At the TASK level, the Si_2Ge≡Ge• dangling bond with added O, near the SiO2/relaxed Si0.5Ge0.5(001) interface (within Si0.5Ge0.5, 0.9 Å from interface no. 1) (remark: one site in one model; a lower structure may be missing; the passivant also bonds to other atoms; its rebonding leaves an atom further out short of a bond; the same calculation in HSE06 missed its lab check) shows a thermodynamic charge transition level ε(0/-1) referenced to the Si0.5Ge0.5 valence band maximum of 0.75 eV.